{"compound": "hexagonal B4MnNb", "space_group": "P6/mmm, No. 191", "method": "r²SCAN", "unscreened intraband plasma energy [eV]": 5.75, "minimum Drude plasma frequency over polarization directions [eV]": 5.41, "lowest plasmon energy [eV]": 23.70, "localized surface plasmon resonance quality factor −ε1/ε2 at 633 nm": 0.05, "total solar absorptance of an opaque surface [%]": 41, "daylight transmittance of a 10 nm film [%]": 26}
{"compound": "rhombohedral CRuV2", "space_group": "R-3m, No. 166", "method": "r²SCAN", "elastic constant C11 [GPa]": 507, "elastic constant C12 [GPa]": 151, "elastic constant C13 [GPa]": 155, "elastic constant C33 [GPa]": 526, "elastic constant C44 [GPa]": 84.7, "elastic constant C14 [GPa]": 43.2}
{"compound": "monoclinic LiO5PaV", "space_group": "C2/c, No. 15", "method": "r²SCAN", "ΔE_hull [meV per atom]": 118, "energy of cohesion [eV/atom]": 6.39, "density [g cm⁻³]": 5.07, "formation energy E_f calculated with spin–orbit coupling (SOC) [eV/atom]": -3.052}
{"compound": "tetragonal Bi2La4Si", "space_group": "I-42d, No. 122", "method": "r2SCAN+rVV10", "PDOS(EF) of lanthanum 5d orbitals per eV per atom of La": 0.94, "PDOS(EF) of lanthanum 4f orbitals per eV per atom of La": 0.080, "PDOS(EF) of silicon 3p orbitals per eV per atom of Si": 0.12, "PDOS(EF) of bismuth 6s orbitals per eV per atom of Bi": 0.006, "PDOS(EF) of bismuth 6p orbitals per eV per atom of Bi": 0.10}
{"compound": "monoclinic In4La5Y2", "space_group": "P2/m, No. 10", "method": "r²SCAN", "maximum integrated spin magnetization within an atomic sphere [μB]": 0.31}
{"compound": "tetragonal Ni9S2Sn2", "space_group": "I-4m2, No. 119", "method": "r²SCAN", "abs. cross section per particle volume (small sphere in water, 400–700 nm) [μm²/μm³]": 23, "abs. cross section per particle volume (small sphere in water, 700–1350 nm) [μm²/μm³]": 3.8}
{"compound": "MgSnP2O7", "space_group": "P21/c", "method": "r²SCAN", "occupation n_2p per O atom": 5.1, "centroid of the occupied O 2p PDOS (E_VBM = 0) [eV]": -3.94}
{"compound": "tetragonal GeLaNNi", "space_group": "P4/nmm, No. 129", "method": "r²SCAN", "formation energy per atom [eV/atom]": -0.97}
{"compound": "orthorhombic C3Sr2", "space_group": "Fdd2, No. 43", "method": "r2SCAN+SOC", "hole-band spin splitting [meV]": 0.00, "energy separation of the spin-split conduction bands [meV]": 0.00}
{"compound": "tetragonal AuPd5Y2", "space_group": "I4/mmm, No. 139", "method": "r²SCAN", "shear modulus [GPa]": 63.9, "tensile modulus [GPa]": 166, "Poisson's ratio ν": 0.30, "density [g cm⁻³]": 10.8, "bulk modulus B [GPa]": 138, "elastic anisotropy index Aᵁ": 0.16}
{"compound": "tetragonal Ca4CuZn", "space_group": "P4/mmm, No. 123", "method": "r²SCAN", "450 nm reflectance [%]": 44, "550 nm reflectance [%]": 74, "633 nm reflectance [%]": 76, "650 nm reflectance [%]": 75}
{"compound": "orthorhombic AuMgZn2", "space_group": "Pmmn, No. 59", "method": "r²SCAN", "PDOS(EF) of gold 5d orbitals per eV per atom of Au": 0.041, "PDOS(EF) of zinc 3d orbitals per eV per atom of Zn": 0.004}
{"compound": "Ti4CoPd", "space_group": "P4/mmm", "method": "r²SCAN", "remark": "metallic, and in good metals electrons carry most of the heat", "Pugh ratio (K/G)": 2.17, "P-wave velocity VP [km/s]": 6.02, "transverse speed of sound [km/s]": 3.22, "average sound speed v_avg [km/s]": 3.59, "Debye characteristic temperature [K]": 432, "minimum lattice thermal conductivity [W/(m·K)]": 1.1}
{"compound": "rhombohedral Fe3Li2O8Pt", "space_group": "R-3m, No. 166", "method": "r2SCAN+U", "formation energy per atom [eV/atom]": -1.56}
{"compound": "cubic C2ClCoNa3O6", "space_group": "Fd-3, No. 203", "method": "r2SCAN+U", "O quadrupolar coupling magnitude [MHz]": 8.04, "max. NQR freq. (O) [MHz]": 2.14, "Vzz(Cl) [×10²¹ V/m²]": 1.38, "asymmetry parameter η of the Cl EFG tensor": 0.00, "Cl quadrupolar coupling magnitude [MHz]": 2.73, "max. NQR freq. (Cl) [MHz]": 1.37}
{"compound": "triclinic AgF8GeH2", "space_group": "P-1, No. 2", "method": "HSE06", "largest magnitude of the magnetisation integrated over one Ag-centred atomic sphere [μB]": 0.64}